First-principles data

In₂AlGaO₆ (indium aluminum gallium oxide) (Cm, No. 8) by MACE-MPA-0 (machine-learned potential) (remark: without LO-TO splitting) → highest Γ-point phonon frequency 723 cm^-1
HfNb₂N₃ (hafnium niobium nitride) (P3̄m1, No. 164) by DFT-PBEsol → formation energy per atom -1.43 eV atom⁻¹